DFT results

PbCd5Se5Te [Cm]
functional: GGA-PBE
E_f: -0.55 eV atom⁻¹

NaBa3BiO6 [No. 167]
functional: PBE+D3
remark: doubtful: it includes the strain energy of another functional's geometry
E_f: -2.14 eV atom⁻¹

ordered Si0.5Ge0.25Sn0.25 [No. 160]
functional: r²SCAN
remark: doubtful: it includes the strain energy of another functional's geometry
E_f: 0.12 eV atom⁻¹

PbSi5C6 [No. 157]
functional: SevenNet-l3i5+D3(BJ) (machine-learned potential)
E_f: 0.05 eV atom⁻¹

SnSi2Ge3 [Cmc21]
functional: GGA-PBEsol
E_f: 0.04 eV atom⁻¹

Te3Se5 [No. 221]
functional: PET-OMAD-S (machine-learned potential)
E_f: 0.05 eV atom⁻¹

Pb2Si4C5Ge [No. 8]
functional: LDA
remark: doubtful: a reported test of magnetic order or of stability may not show what is said of it
E_f: 0.57 eV atom⁻¹

MnP-type zirconium monotelluride
functional: GGA-PBEsol
E_f: -0.95 eV atom⁻¹

HfZr2Ti3NiAl2 [No. 38]
functional: SevenNet-0 (machine-learned potential)
E_f: -0.30 eV atom⁻¹

NiPtSi [No. 189]
functional: r²SCAN
remark: doubtful: it includes the strain energy of another functional's geometry
E_f: -0.57 eV atom⁻¹

Sc3Pb [No. 139]
functional: rVV10
remark: doubtful: it includes the strain energy of another functional's geometry
E_f: -0.20 eV atom⁻¹

FeCoNi [P3m1]
functional: r²SCAN
remark: doubtful: it includes the strain energy of another functional's geometry
E_f: 0.03 eV atom⁻¹

CuPt-type In0.5Ga0.5P
functional: PET-OMat-S (machine-learned potential)
E_f: -0.29 eV atom⁻¹

ordered Ca3Si0.5Ge0.5O [No. 44]
functional: SevenNet-0 (machine-learned potential)
E_f: -1.55 eV atom⁻¹

Ga2AlP2As [No. 156]
functional: LDA
remark: doubtful: it includes the strain energy of another functional's geometry
E_f: -0.42 eV atom⁻¹

Sr2PbHfO6 [Fm-3m]
functional: MACE-MPA-0 (machine-learned potential)
E_f: -2.65 eV atom⁻¹

ordered W0.5Mo0.5S0.5Te1.5 [No. 26]
functional: GGA-PBEsol
remark: doubtful: it includes the strain energy of another functional's geometry
E_f: -0.37 eV atom⁻¹

ordered MoS1.5Te0.25Se0.25, free-standing 2D crystal
functional: PET-OMat-S (machine-learned potential)
E_f: -0.79 eV atom⁻¹

Mg3Zn4S3Se4 [Imm2]
functional: WC
remark: doubtful: it includes the strain energy of another functional's geometry
E_f: -0.97 eV atom⁻¹

NbP [I41md]
functional: PET-MAD-S 1.6 (machine-learned potential)
E_f: -1.11 eV atom⁻¹

nickel trialuminide (NiAl3) [No. 166]
functional: GGA-PBEsol
E_f: -0.23 eV atom⁻¹
measured: NiAl3 (Pnma): formation enthalpy = -150.62 kJ/mol (298 K)

Heusler TiRu2Al
functional: LDA
remark: doubtful: it includes the strain energy of another functional's geometry
E_f: -0.73 eV atom⁻¹

1T-Nb2CS2 [No. 164], free-standing 2D crystal, 1-layer
functional: PBE+rVV10L
remark: doubtful: it includes the strain energy of another functional's geometry
E_f: -0.89 eV atom⁻¹

Zr3C2N [No. 71]
functional: GGA-PBE
E_f: -1.25 eV atom⁻¹

Al2B2PN3 [No. 44]
functional: PBE+D3(BJ)
E_f: -0.65 eV atom⁻¹

SnPt2S2Se4, free-standing 2D crystal
functional: LDA
E_f: -0.41 eV atom⁻¹

Y5Sc3In4N12 [I-4m2]
functional: GGA-PBEsol
E_f: -1.17 eV atom⁻¹

CuInSn2O6 [R3]
functional: r²SCAN
E_f: -1.58 eV atom⁻¹

Mg4AsBr4Cl [No. 174]
functional: LDA
E_f: -1.43 eV atom⁻¹

GeBiTe2 [No. 10]
functional: PET-MAD-S 1.6 (machine-learned potential)
E_f: -0.02 eV atom⁻¹

Pt10AuAlAsP [No. 25]
functional: PET-MAD-S 1.6 (machine-learned potential)
E_f: -0.38 eV atom⁻¹

ordered GeSb2Se0.5Te3.5 [No. 8], free-standing 2D crystal, 1-layer
functional: optB88-vdW
remark: doubtful: it includes the strain energy of another functional's geometry
E_f: -0.06 eV atom⁻¹